Simulation summary

Compound; Space group; Theory; Result; experimental value
Ir4Ge3; P21/m; PET-MAD, harmonic, on a structure that the potential relaxed and DFT didn't; "lowest Γ-point optical phonon frequency from a machine-learned potential (negative if imaginary) 13 cm-1; highest Γ-point phonon frequency without LO-TO splitting (machine-learning potential) 286 cm-1; lowest phonon frequency at cell-doubling wavevectors from a machine-learning potential (negative if imaginary) 7 cm-1; largest imaginary phonon frequency from a machine-learning potential (given as negative, 0 if none) 0 cm-1; highest phonon wavenumber calculated with a machine-learning force field 286 cm-1; average vibrational frequency calculated with a machine-learned force field 147 cm-1"; -
Ba2Sb2Te3; R-3m; r2SCAN+rVV10; total magnetic moment per atom 0.00 μB/atom; -
KNa2Sb; Fm-3m; DD-RSH-CAM with spin-orbit coupling; calculated energy band gap 1.64 eV; band gap = 1.0 eV
FeSc2Ga2O6N; P6_3mc; r2SCAN+U; "largest site-resolved magnetic moment 3.67 μ_B; μ_0M 0.00 T; ferromagnetic stabilization energy relative to the lowest competing magnetic order -360 meV per magnetic atom"; -